Simulation summary

Task: estimate the PET-OMat-S (machine-learned potential) result for Pt2AuAg in P2/m ((001) plane strained biaxially by -0.75%).
Answer: strain energy 1.772 meV atom⁻¹ and average of the two in-plane principal stresses (tension taken as positive) -2.346 GPa

Q: What does SevenNet-0 (machine-learned potential) give for ordered MgS0.5Te0.5 in P3m1 ((0001) plane strained biaxially by +1%)?
A: The strain energy is 1.254 meV atom⁻¹ and the average of the two in-plane principal stresses (tension taken as positive) is 0.686 GPa.

Task: estimate the MACE-MPA-0 (machine-learned potential) result for ScInAl2O6 in R3 ((11-20) plane strained biaxially by -1%).
Answer: strain energy 1.966 meV atom⁻¹ and average of the two in-plane principal stresses (tension taken as positive) -3.101 GPa

Q: What does rigid-ion Morse (force field) give for Sn3SiO8 in Cmmm (+3% biaxial strain in the (100) plane)?
A: The strain energy is 27.16 meV atom⁻¹ and the average of the two in-plane principal stresses (tension taken as positive) is 12.48 GPa.

Q: What does PBE+D3(BJ) give for LiF2H in R-3m ((0001) plane strained biaxially by +1%)?
A: The strain energy is 0.431 meV atom⁻¹ and the average of the two in-plane principal stresses (tension taken as positive) is 0.822 GPa.

Q: What does PBEsol give for InSc3O6 in R3 ((0001) plane strained biaxially by -2%)?
A: The strain energy is 10.59 meV atom⁻¹ and the average of the two in-plane principal stresses (tension taken as positive) is -7.196 GPa.

Task: estimate the PET-OMat-S (machine-learned potential) result for SnGeSi2O8 in P1 (+1.6% strain applied along the [001] axis).
Answer: strain energy 1.298 meV atom⁻¹ and σ (uniaxial, tension positive) 1.520 GPa

Task: estimate the rev-vdW-DF2 result for alpha-SnO ((001) plane strained biaxially by +3%) (remark: doubtful).
Answer: strain energy 14.83 meV atom⁻¹

Q: What does GFN1-xTB (tight binding) give for GaP ((110) plane strained biaxially by +2%)?
A: The strain energy is 7.781 meV atom⁻¹ and the average of the two in-plane principal stresses (tension taken as positive) is 2.695 GPa.

Task: estimate the PET-MAD-S 1.6 (machine-learned potential) result for LiAgF2 in Cm (uniaxial [100] strain of -2.4%, laterally clamped).
Answer: strain energy 2.529 meV atom⁻¹ and σ (uniaxial, tension positive) -2.949 GPa

Task: estimate the PET-OMat-S (machine-learned potential) result for Zn2AsBr in R3m (+0.75% shear strain between [0001] and [1-100]) (remark: doubtful: it relaxed to a cell whose proportions differ from the given one's by over 8%).
Answer: strain energy 0.732 meV atom⁻¹ and τ_shear -0.005 GPa

Task: estimate the PBE+D4 result for ZnIn2Se4 in I-4 (+2% biaxial strain in the (001) plane).
Answer: strain energy 3.309 meV atom⁻¹ and average of the two in-plane principal stresses (tension taken as positive) 0.937 GPa

Task: estimate the PET-OMat-S (machine-learned potential) result for Ag2GaAlO4 in P-6m2 (-1.6% biaxial strain in the (10-10) plane).
Answer: strain energy 7.079 meV atom⁻¹ and average of the two in-plane principal stresses (tension taken as positive) -6.096 GPa

Q: What does PBEsol give for ilmenite CdTiO3 in R-3 (+2% biaxial strain in the (0001) plane)?
A: The strain energy is 9.281 meV atom⁻¹ and the average of the two in-plane principal stresses (tension taken as positive) is 6.452 GPa.

Q: What does PBE+D3(BJ) give for Nb2WMoS8 in Cm ((100) plane strained biaxially by -1.2%)?
A: The strain energy is 4.607 meV atom⁻¹ and the average of the two in-plane principal stresses (tension taken as positive) is -3.223 GPa.

Task: estimate the PBEsol result for Ni2Al5 in I4/mmm (uniaxial [110] strain of +2.4%, laterally clamped) (remark: doubtful).
Answer: strain energy 4.219 meV atom⁻¹

Task: estimate the MACE-MPA-0 (machine-learned potential) result for HfNi2Sb in P63/mmc (+1.5% biaxial strain in the (11-20) plane).
Answer: strain energy 4.568 meV atom⁻¹ and average of the two in-plane principal stresses (tension taken as positive) 2.938 GPa

Q: What does PBE+D3(BJ) give for NbWMo2S8 in P3m1 (+1.5% strain applied along the [1-100] axis)?
A: The strain energy is 2.324 meV atom⁻¹ and the σ (uniaxial, tension positive) is 2.976 GPa.

Q: What does PET-MAD-S 1.6+D3(BJ) (machine-learned potential) give for AlTaO4 in C2/m ((001) plane strained biaxially by +0.75%)?
A: The strain energy is 1.649 meV atom⁻¹ and the average of the two in-plane principal stresses (tension taken as positive) is 2.972 GPa.

Q: What does GFN1-xTB (tight binding) give for In6PAs5 in P3m1 (+2.4% biaxial strain in the (0001) plane)?
A: The strain energy is 8.037 meV atom⁻¹ and the average of the two in-plane principal stresses (tension taken as positive) is 1.954 GPa.

Q: What does PBE give for a sheet of HfSnSeS3 (+0.8% uniaxial strain in its plane, at right angles to a shortest lattice vector)?
A: The strain energy is 0.365 meV atom⁻¹ and the uniaxial stress (tension positive) is 0.441 N/m.

Task: estimate the r2SCAN result for CaF2 in Pnma (-3% uniaxial strain along [010]).
Answer: strain energy 4.277 meV atom⁻¹ and σ (uniaxial, tension positive) -3.308 GPa

Task: estimate the WC result for ordered Ga0.25Al0.75N in P-43m ((001) plane strained biaxially by +2%).
Answer: strain energy 6.618 meV atom⁻¹ and average of the two in-plane principal stresses (tension taken as positive) 4.916 GPa

Task: estimate the PET-OMat-S (machine-learned potential) result for ScFeGe in P-62m ((10-10) plane strained biaxially by +1%).
Answer: strain energy 1.721 meV atom⁻¹ and average of the two in-plane principal stresses (tension taken as positive) 1.733 GPa